Computed values

1. orthorhombic Sc₈IrIn₂ in Immm, #71, 193Ir Mössbauer spectrum: DFT (r2SCAN) quadrupole splitting (Ir) -4.18 mm/s, field gradient Vzz (Ir) -25.0 ×10²¹ V/m², field gradient's asymmetry (Ir) 0.72
2. tetragonal MgIr₄Zn₂Ge in P4/mmm, #123: DFT (r2SCAN) field gradient Vzz (Ir) -4.47 ×10²¹ V/m², field gradient's asymmetry (Ir) 0.86
3. orthorhombic Ca₅Pt₂Ag₂ in Cmce, #64: DFT (r2SCAN) field gradient Vzz (Pt) -16.9 ×10²¹ V/m², field gradient's asymmetry (Pt) 0.00, field gradient's asymmetry (Ag) 0.65
4. rhombohedral CrIr₂Pd in R-3m, #166: r2SCAN + SOC magnetic anisotropy constant 0.61 MJ/m³, magnetic anisotropy energy 0.22 meV per magnetic atom
5. monoclinic K₂Pb₂Te₂Se in C2/m, #12: r2SCAN shifted to the HSE06 gap + SOC onset of direct absorption at 10 per μm 1.61 eV
6. orthorhombic RbNdMo₂O₈ in Pbcn, #60, Oᵢ: r2SCAN with HSE06 band edges (remark: 4f levels left out) transition level above valence band (+2/+1) 1.19 eV
7. Cd(0001)/MoO₂(010): r2SCAN+rVV10 (remark: this method failed its lab check) contact angle 72 degrees
8. monoclinic K₂CuUCl₈ in P2/m, #10: r2SCAN+U shifted to the HSE06 gap direct absorption at 589 nm 0.20 per μm, efficiency of an ideal solar cell 0.5 μm thick by direct absorption 24.9 %
9. orthorhombic La₅Ru₂Au₂ in Cmce, #64: DFT (r2SCAN) quadrupole coupling size (Au) 62.2 MHz, highest NQR line (Au) 33.4 MHz
10. trigonal LuCuS₂ in P3m1, #156: GW (G0W0 from r2SCAN) computed least direct gap 3.10 eV, computed band gap with spin-orbit coupling 2.58 eV, computed least direct gap with spin-orbit coupling 3.09 eV
11. monoclinic Sc₈IrAg₂ in C2/m, #12: DFT (r2SCAN) field gradient Vzz (Ir) -16.7 ×10²¹ V/m², field gradient's asymmetry (Ir) 0.05, quadrupole coupling size (Ir) 329 MHz, highest NQR line (Ir) 165 MHz
12. AlV3O9 in C2/c, Mn on V's site, site 4e at 0 0.49 0.25, in the growth that favours it most: r2SCAN with HSE06 band edges (remark: further charges may be stable) formation energy with Fermi level in mid gap 1.88 eV
13. orthorhombic Ca₂Fe₂Co₃C₄ in Fmmm, #69: r2SCAN + SOC magnetic anisotropy constant 0.023 MJ/m³, magnetic anisotropy energy 0.0057 meV per magnetic atom
14. tetragonal Sr₂CaBN₃ in P4/mmm, #123, O_N, under growth conditions most conducive to the defect, on the 1a site at (0, 0, 0): r2SCAN with HSE06 band edges (remark: further charges may be stable) formation energy with Fermi level in mid gap -0.11 eV
15. YPt2Zn2 in I4/mmm: DFT (r2SCAN) field gradient Vzz (Pt) -27.6 ×10²¹ V/m², field gradient's asymmetry (Pt) 0.00
16. monoclinic Ag₃AsO₄ in C2/c, #15: HSE06 + SOC undoped Seebeck coefficient (best conducting, 600 K) -754 μV/K, undoped Seebeck coefficient (second, 600 K) -736 μV/K, undoped Seebeck coefficient (third, 600 K) -718 μV/K
17. orthorhombic MnNi₆Zn₂ in Fmmm, #69: r2SCAN + SOC magnetic anisotropy constant 0.20 MJ/m³, magnetic anisotropy energy 0.043 meV per magnetic atom, magnetic anisotropy field 0.67 T, magnetic hardness parameter 0.66, bound on the energy product 117 kJ/m³
18. rhombohedral LaAlO₃ in R-3c, #167, F_O-N_O: hybrid DFT (HSE06) (remark: the host may rearrange around F_O–N_O(+3); the host may rearrange around F_O–N_O(+2)) transition level above valence band (+3/+2) 1.14 eV, transition level below conduction band (+3/+2) 4.32 eV
19. Ca12As6N in R-3: r2SCAN+rVV10 field gradient Vzz (As) -4.68 ×10²¹ V/m², field gradient's asymmetry (As) 0.43, quadrupole coupling size (As) 35.2 MHz, highest NQR line (As) 18.1 MHz, field gradient Vzz (N) 1.19 ×10²¹ V/m², field gradient's asymmetry (N) 0.00
20. hexagonal TiPt₃ in P6₃/mmc, #194: DFT (r2SCAN) field gradient Vzz (Pt) 9.16 ×10²¹ V/m², field gradient's asymmetry (Pt) 0.36
21. ZnGeP₂(101) (I-42d) covered by CuAlS₂(101) (I-42d), lattice match 2: hybrid DFT (HSE06) (remark: this method missed its lab check) conduction offset (film less substrate) 0.56 eV
22. monoclinic InPO₄·2H₂O in P2₁/c, #14, at a temperature of 300 K: DFT (r2SCAN) median free path (heat carriers) 22 nm, median lifetime (heat carriers) 7.5 ps
23. BaVMo2O8 in P-3m1: r2SCAN + SOC magnetic anisotropy constant 0.20 MJ/m³, magnetic anisotropy energy 0.26 meV per magnetic atom
24. paraelectric Sn₂P₂S₆: r2SCAN + SOC undoped conductivity over relaxation time (best conducting, 900 K) 0.00011 ×10¹⁸ per Ω m s, undoped conductivity over relaxation time (second, 900 K) 2.8e-05 ×10¹⁸ per Ω m s, undoped conductivity over relaxation time (third, 900 K) 2.5e-05 ×10¹⁸ per Ω m s
25. Bi₄Ge₃O₁₂(110) (I-43d) with a V(110) (Im-3m) overlayer: r2SCAN+rVV10 with HSE06 band edges (remark: this method failed a lab check: a barrier's change between two metals on one substrate) electron barrier 1.49 eV
26. orthorhombic Mg₂Pd₂In in Immm, #71: DFT (r2SCAN) daylight through a 10 nm film 41 %
27. rhombohedral Mg₂MnAl₃S₈ in R-3m, #166: r2SCAN + SOC magnetic anisotropy constant -0.010 MJ/m³, magnetic anisotropy energy -0.017 meV per magnetic atom
28. monoclinic Ag₂Al₂SnS₆ in C2/m, #12, at a temperature of 300 K: DFT (r2SCAN) lattice thermal conductivity within one 100 nm grain (a) 2.5 W/(m K), lattice thermal conductivity within one 100 nm grain (b) 2.4 W/(m K), lattice thermal conductivity within one 100 nm grain (c) 2.2 W/(m K)
29. tetragonal LaCeAg₂Sb₄ in P4mm, #99, 121Sb Mössbauer spectrum: r2SCAN+rVV10 mean isomer shift against InSb -0.03 mm/s
30. orthorhombic TiRuIrPt in Pmmm, #47, 193Ir Mössbauer spectrum: DFT (r2SCAN) quadrupole splitting (Ir) -0.71 mm/s, field gradient Vzz (Ir) -4.44 ×10²¹ V/m², field gradient's asymmetry (Ir) 0.45
31. triclinic ordered Sr₂In₀.₅Ga₀.₅ in P-1, #2: DFT (r2SCAN) field gradient Vzz (In) 11.7 ×10²¹ V/m², field gradient's asymmetry (In) 0.68, quadrupole coupling size (In) 219 MHz, highest NQR line (In) 35.1 MHz, field gradient Vzz (Ga) 5.29 ×10²¹ V/m², field gradient's asymmetry (Ga) 0.94
32. triclinic CrVMoO₇ in P-1, #2, at a temperature of 300 K: r2SCAN+U lattice thermal conductivity within one 100 nm grain (a) 3.5 W/(m K), lattice thermal conductivity within one 100 nm grain (c) 2.6 W/(m K)